Simulation summary

Mg3Pd2CuIn3 (P-62m)
functional: r²SCAN
optical absorption per unit volume of a small spherical particle in water between 400 and 700 nm: 16 μm²/μm³
optical absorption per unit volume of a small spherical particle in water between 700 and 1350 nm: 2.9 μm²/μm³

AuZr2O2 (I4/mmm)
functional: r²SCAN
optical absorption per unit volume of a small spherical particle in water between 400 and 700 nm: 30 μm²/μm³
optical absorption per unit volume of a small spherical particle in water between 700 and 1350 nm: 7.5 μm²/μm³